DFT results

Compound & Symmetry & Theory & K0 [GPa] \\
\hline
Y3Mg3CuAuZn & P-6, #174 & r2SCAN meta-GGA & 66 \\
Zr2N2Se & P6_3/mmc, #194 & r2SCAN meta-GGA & 160 \\
Hf2TaGe6 & C222, #21 & r2SCAN meta-GGA & 139 \\
HfTiSnO6 & P4_2nm, #102 & r2SCAN meta-GGA & 222 \\
Tl2BaP4O12 & I-4, #82 & r2SCAN meta-GGA & 26 \\
BaSrMgRh & R3m, #160 & r²SCAN+rVV10 & 20 \\
ScCu5 & F-43m, #216 & r2SCAN meta-GGA & 136 \\
V2Fe3Ge2 & R3m, #160 & r2SCAN meta-GGA & 227 \\